compound & symmetry & case & functional & remark & result & experiment \\
\hline
Ca$_{9}$Ir & P$\bar{3}$m1 & - & r2SCAN meta-GGA & - & bulk elastic modulus 19 GPa & - \\
RbNdMo2O8 & Pbcn & (010) surface & r2SCAN meta-GGA & - & energy of adsorption E$_{ad}$ of H bound to an anion 0.51 eV & - \\
tetragonal ZrO$_{2}$ & - & (001) slab & r2SCAN meta-GGA & - & E$_{surf}$ 1.39 J/m2 & ZrO2 (tetragonal, P42/nmc): mean surface energy = 0.9 J/m² (powder, nanostructure, surface enthalpy, nanocrystalline, area from XRD crystallite size, oxide melt solution calorimetry) \\
LiZnAsO$_{4}$ & I$\bar{4}$ & - & r2SCAN meta-GGA & - & total magnetic moment per atom 0.00 μB/atom & - \\
Cu$_{28}$Be$_{3}$Ge$_{5}$ & Cm & - & r2SCAN meta-GGA & - & bulk elastic modulus 151 GPa & - \\
RbSbS$_{3}$ & P2$_{1}$ & gap: HSE06, wavelength: 589, thickness: 500 & r2SCAN+rVV10 with independent particles and HSE06's gap, where absorption reaches 1 per μm & by direct transitions alone, 0.19 eV above the indirect gap & optical absorption edge taken at α = 1 μm⁻¹ 2.68 eV & - \\
ordered AlSb$_{0.25}$As$_{0.75}$ & P6$_{3}$mc & neutral Al vacancy defect (VAl) & r2SCAN+rVV10 & - & ΔM$_{tot}$ per vacancy 0.00 Bohr magnetons & - \\
Nb$_{3}$Co$_{2}$Au$_{3}$ & Pmma & - & r2SCAN meta-GGA & - & total magnetic moment per atom 0.00 μB/atom & - \\
K$_{24}$AgBi$_{7}$Cl$_{48}$ & P$\bar{1}$ & - & HSEsol & - & atomic volume 31.1 A^3/atom & - \\
ordered Cd$_{0.4}$Zn$_{0.6}$O & Pna2$_{1}$ & (110) slab & r2SCAN meta-GGA & - & E$_{surf}$ 1.05 J/m2 & - \\
Ba$_{2}$RuN$_{4}$ & Pnma & (001) slab & r2SCAN+rVV10 & - & E$_{surf}$ 0.69 J/m2 & - \\
Si$_{2}$Te & Cmcm & - & r2SCAN+D4 & - & total magnetic moment per atom 0.00 μB/atom & - \\